amorphous InGaZnO$_{4}$, O atom (of a hydroxyl; neighbours Zn at 1.93 Å (which has 4 O), In at 2.13 Å (6 O), Zn at 2.17 Å (5 O); H at 0.979 Å; 0.98 Å from the defect) at interstitial H (charge +1; as a hydroxyl; nearest metals Zn at 2.2 Å, Zn at 2.4 Å, In at 2.5 Å, Ga at 2.7 Å and Ga at 2.8 Å), 1 eV smearing, energy calibration from the experimental ZnO peak position | r2SCAN with half a core hole (remark: such values missed their lab check; a learned potential made the glass) | O K-edge absorption onset at a cross section of 0.25 Mb: 533.97 eV | O K-edge absorption centroid position in the 528–548 eV window: 540.38 eV | oxygen K-shell absorption peak energy E$_{p}$ (only peak): 539.6 eV